First-principles data

At the DFT-r2SCAN level, Sc2PS (space group R-3m) shows a net magnetization of 0.0 μB per atom. According to DFT-r2SCAN, the (0001) surface of GeSnTe2 (space group R3m, rhombohedral) has a surface energy σ of 0.0 J/m^2. At the DFT-PBEsol level, Fe4GeSi3 (space group Im-3m, cubic) shows a calculated energy gap of 0.0 eV. According to DFT-r2SCAN, PaHf (space group P4/mmm) has a net magnetization of 0.0 μB per atom. According to r2SCAN+rVV10, InS2Y (space group R-3m, rhombohedral) has a mean atomic volume of 25 Å^3/atom. At the r2SCAN0 level, Ba2K2O6Te (space group C2/c, monoclinic) shows a calculated direct band gap of 5.48 eV, a calculated density of 5.11 g/cc and an energy relative to competing phases of -27 meV atom⁻¹. According to DFT-r2SCAN, the (11-20) surface of AgCdNbO6Ti (space group R3, rhombohedral) has a surface energy σ of 1.1 J/m^2. At the DFT-HSE06 level, B2S4W (space group P3m1, trigonal) shows a calculated energy gap of 2.1 eV.